{"compound": "(110)-oriented chalcopyrite MgSiN₂ surface", "system": "film 9.8 angstroms in thickness", "method": "PBE", "E_vac − E_VBM [eV]": 5.30}
{"compound": "(001)-oriented orthorhombic KO₄Cl surface", "system": "film 10.9 angstroms in thickness", "method": "PBE", "E_vac − E_VBM [eV]": 7.22}